Computed values

* NiCu6 [C2/m], (100) surface, 8.4 Å film: MS2 (remark: doubtful: it includes the strain energy of another functional's geometry) specific surface energy 1.9 J/m2
* (11-20) PtSeTe surface [P3m1], 5.9 Å thick layer: PET-OMAD-S (machine-learned potential) specific surface energy 0.8 J/m2
* rock-salt KCl [Fm-3m], (001) surface, 9.4 Å film: AM05 (remark: doubtful: it includes the strain energy of another functional's geometry) specific surface energy 0.1 J/m2; vs measured: surface energy 0.11 J/m² ((001) face, extrapolated to 0 K, cleavage or contact angle)
* (110) body-centered cubic gold surface, 9.2 Å thick layer: EAM (force field) specific surface energy 1.0 J/m2; vs measured: Au (Fm-3m): mean surface energy 1.39 J/m² (polycrystal)
* (100) In2GaSb3 surface [Imm2], 9.0 Å thick layer: DFT-PBEsol specific surface energy 0.5 J/m2
* (10-10) Pt2Al3 surface [P-3m1], 14.6 Å thick layer: PW91 (remark: doubtful: it includes the strain energy of another functional's geometry) specific surface energy 1.8 J/m2
* (0001) WMo2 surface [P-3m1], 5.4 Å thick layer: DFT (LDA) (remark: doubtful: it includes the strain energy of another functional's geometry) specific surface energy 3.5 J/m2
* BN [F-43m], (110) surface, 5.1 Å film: PW91 (remark: doubtful: it includes the strain energy of another functional's geometry) specific surface energy 2.7 J/m2
* (10-10) 3R-silver indium oxide surface, 5.8 Å thick layer: SevenNet-l3i5 (machine-learned potential) specific surface energy 0.9 J/m2
* (010) M'-yttrium tantalate surface [P2/c], 10.8 Å thick layer: SevenNet-0 (machine-learned potential) specific surface energy 0.6 J/m2
* ferrite (iron), (111) slab, 9.0 Å thick layer: DFT-PBEsol (remark: doubtful: it includes the strain energy of another functional's geometry) specific surface energy 3.1 J/m2; vs measured: Fe (Im-3m): mean surface energy 2.17 J/m²
* (11-20) CoCu surface [R-3m], 7.4 Å thick layer: PET-OMat-S (machine-learned potential) specific surface energy 2.0 J/m2
* VNbSe4 [P21/c], (001) surface, 8.6 Å film: PET-OMat-S (machine-learned potential) specific surface energy 0.5 J/m2
* (010) InAl2PAs2 surface [Cm], 8.1 Å thick layer: SevenNet-0+D3(BJ) (machine-learned potential) specific surface energy 0.8 J/m2
* (110) Cs3CoF6 surface [Fm-3m], 10.2 Å thick layer: SevenNet-0 (machine-learned potential) (remark: not the ground state; doubtful: the cells may differ in a second way, such as a distortion that only some of them made, so their differences needn't come from the stated change) specific surface energy 0.3 J/m2
* zinc tin antimonide (ZnSnSb2) [P-4m2], (001) slab, 18.8 Å thick layer: PBE+D3(BJ) (remark: doubtful: it includes the strain energy of another functional's geometry) specific surface energy 0.5 J/m2
* fluorite-type CoSi2 [Fm-3m], (111) surface, 9.2 Å film: r2SCAN+rVV10 (remark: doubtful: it includes the strain energy of another functional's geometry) specific surface energy 2.0 J/m2
* rutile TiO2 [P42/mnm], (100) surface, 6.9 Å film: PBEsol+U (remark: doubtful: it includes the strain energy of another functional's geometry) specific surface energy 1.0 J/m2; vs measured: TiO2 (rutile, P42/mnm): mean surface energy 2.2 J/m² (calorimetry)
* SnSiO4 [Cmmm], (010) surface, 15.9 Å film: DFT-PBE (remark: doubtful: it includes the strain energy of another functional's geometry) specific surface energy 1.1 J/m2
* LaAg2 [Imma], (110) surface, 10.0 Å film: DFT-PBEsol specific surface energy 1.1 J/m2
* (100) ordered GaP0.5As0.5 surface [Pmn21], 5.9 Å thick layer: revPBE+D3 (remark: doubtful: it includes the strain energy of another functional's geometry) specific surface energy 1.0 J/m2
* Ta3Ti [Fm-3m], (110) surface, 9.3 Å film: optB88-vdW (remark: doubtful: it includes the strain energy of another functional's geometry) specific surface energy 2.4 J/m2
* TiNbSi4 [F222], (110) surface, 8.3 Å film: DFT-PBE (remark: doubtful: it includes the strain energy of another functional's geometry) specific surface energy 2.4 J/m2
* (11-20) ordered Cs0.5Na0.5Cl surface [R-3m], 6.7 Å thick layer: SCAN (remark: doubtful: it includes the strain energy of another functional's geometry) specific surface energy 0.2 J/m2